Computed values

At the PBEsol+D3(BJ) level, Ag$_4$Bi$_3$Cu$_4$Sb (P$\bar{4}$3m, No. 215) (remark: doubtful: it includes the strain energy of another functional's geometry) shows a mixing energy relative to AgCuSb and AgCuBi in the F$\bar{4}$3m structure of 0.454 meV/atom.